First-principles data

Formula & System & Functional & Remark & G(reactant complex) − G(separated reactants) at 25 °C [kJ/mol] & First transition-state free energy referenced to the reactants at infinite separation (silicon–oxygen bond formation, 25 °C) [kJ/mol] & ΔG(INT1, adduct) at 25 °C relative to separated reactants [kJ/mol] & Gibbs free energy of the second transition state (H transfer) relative to the separated reactants at 25 °C [kJ/mol] & Gibbs energy ΔG of the 2nd intermediate (addition complex) relative to the infinitely separated reactants at 25 °C [kJ/mol] & ΔG(TS3, Si–O cleavage) vs. separated reactants at 25 °C [kJ/mol] \\
\hline
Si-O bond cleavage in Si(OH)F2-OH by H2PO4⁻ in aqueous solution & microsolvated by 3 extra waters, 1 mol/L etchant, associative route & r2SCAN-D4/SMD//B3LYP-D4 & this method missed its lab check & -19.4 & 3.1 & -10.7 & 10.3 & 13.3 & 22.7 \\